First-principles data

r²SCAN predicts that SnGe₂STe₂ (No. 156) (at 1 GPa) has a lattice constant a of 4.137 Å, a lattice constant c of 10.72 Å, a density of 5.762 g/cm³, a mean distance to the nearest neighbour of 2.774 Å, a shortest distance from Ge to its first shell of neighbours of 2.806 Å and a longest distance from Ge to its first shell of neighbours of 3.221 Å.

PET-MAD-S 1.6 (machine-learned potential) predicts that MgAuGaSe3 (Cm) has a shear modulus (Hill average) of 15.02 GPa, a Young's modulus (Hill average) of 40.85 GPa, a Poisson's ratio (Hill average) of 0.360, a longitudinal speed of sound in a polycrystal of 3.441 km/s, a transverse speed of sound in a polycrystal of 1.609 km/s and an elastic Debye temperature of 184.0 K.